According to r²SCAN, a Zn atom (bonded to 4 O; 3.77 Å from the defect) at an O vacancy holding one H (charge -1; as H on metal; the missing O was bonded to 3 In; nearest metals In at 1.9 Å, In at 2.0 Å, In at 2.2 Å, Zn at 3.0 Å and In at 3.1 Å) in a-InGaZnO4 (remark: such values missed their lab check; a learned potential made the glass; it may ionize in a larger cell; metals trap two of the electrons, and in HSE06 such forms are almost never as stable as charge +1; the sign means little, as η is near 1) has a C_Q(⁶⁷Zn) of -16.5 MHz and a quadrupolar asymmetry of 0.98.